r²SCAN+rVV10 run on Y₃Se in R3̄m (remark: metallic, and in good metals electrons carry most of the heat) finished: bulk/shear modulus ratio = 1.63, v_l = 4.51 km/s, transverse sound velocity = 2.62 km/s, mean acoustic wave velocity = 2.91 km/s, Debye temperature = 279 K, minimum lattice thermal conductivity = 0.57 W/m·K
r²SCAN run on CaCu5-type YNi₅ finished: L* value = 82, CIELAB a* = 1, b* coordinate in CIELAB colour space = 0.00, C*_ab = 1
r²SCAN shifted to the HSE06 gap run on TiSn₇O₁₆ in Immm finished: E_onset (direct absorption, α = 1/μm) = 4.13 eV, calculated blueshift of the absorption onset from the bandgap = 0.74 eV, E_onset (direct absorption, α = 10/μm) = 4.71 eV, direct-transition absorption coefficient α(589 nm) = 0.00 per μm, limiting efficiency of a 0.5-micrometre-thick solar cell based on the direct absorption spectrum = 0.0 %
r²SCAN run on HfZrCo₂H₆ in Amm2 finished: n(H 1s) per atom summed over filled states = 1.2, mean energy of the filled hydrogen 1s states measured from the Fermi level = -7.16 eV
r²SCAN run on Y₂CoZnC in P4/mmm finished: E_form = -0.38 eV/atom
r²SCAN run on lead-zinc melilite (Pb₂ZnSi₂O₇) finished: r²SCAN bandgap excluding SOC = 3.41 eV
r²SCAN+rVV10 run on Ag2HgGeTe3S in Cm finished: average Bader volume per Ag atom = 23.7 Å^3, average Bader volume per Hg atom = 29.0 Å^3, average Bader volume per Ge atom = 18.7 Å^3, average Bader volume per Te atom = 36.4 Å^3, average Bader volume per S atom = 27.4 Å^3
r²SCAN run on MnNiIr₆ in P4/mmm finished: 3d-projected local density of states at the Fermi level per eV per manganese atom = 0.57, 3d-projected local density of states at the Fermi level per eV per nickel atom = 0.61, 5d-projected local density of states at the Fermi level per eV per iridium atom = 0.88
r²SCAN run on Ag₉Zn₂Ga in P4/mmm finished: E_form = 0.00 eV/atom
r²SCAN run on LaAu₂Zn₃ in P6/mmm finished: L* value = 84, CIELAB a* = -5, b* coordinate in CIELAB colour space = 12, C*_ab = 13
r²SCAN run on MoPdPt in Imm2 finished: bulk modulus B = 268 GPa
r²SCAN+rVV10 run on CdSb₂F₈ in C2/m finished: volume per atom = 15.2 Å^3/atom
r²SCAN run on Fe₃Ge in Pm3̄m finished: n(Fe 3d) per atom summed over filled states = 6.8, mean energy of the filled iron 3d states measured from the Fermi level = -2.87 eV, n(Ge 4s) per atom summed over filled states = 1.5, mean energy of the filled germanium 4s states measured from the Fermi level = -9.94 eV, n(Ge 4p) per atom summed over filled states = 3.3, mean energy of the filled germanium 4p states measured from the Fermi level = -4.58 eV
r²SCAN+rVV10 shifted to the HSE06 gap run on Li2AgVS4 in P-42m finished: static index of refraction (electronic only) = 2.15, ion-clamped dielectric constant = 4.63, n(589 nm) = 2.33, long-wavelength refractive-index anisotropy = 0.116, optical anisotropy Δn (589 nm) = 0.123, E_onset (direct absorption, α = 1/μm) = 2.81 eV
r²SCAN run on Cu2Ge in P4/nmm finished: L* value = 81, CIELAB a* = 8, b* coordinate in CIELAB colour space = 6, C*_ab = 10
r²SCAN run on Ba₂InGaO₅ in Imma finished: E_form = -2.47 eV/atom